Computed values

Crystal	Symmetry	System	Theory	Net magnetic moment [μB per atom]
rhombohedral CsErO2	#166	-	PBEsol+SOC	0.72
trigonal ClEu2H3	#164	+2.4% biaxial strain in (0001), no Poisson relaxation	HSE06	2.33
tetragonal FeGa3Mn2	#123	-	LDA	0.36
monoclinic AuCrSe4	#10	spin spiral, turn angle 120°	LDA	0.00
orthorhombic Fe13Ga3	#38	under an applied pressure of 10 GPa	SCAN	2.04
tetragonal Cd2Cu4MgMn	#123	-	PBEsol	0.00
La2ErAg	I4/mmm	-	PBEsol	0.59
trigonal BaF6NaV	#149	(0001)-plane biaxial strain: -1%	LDA	0.22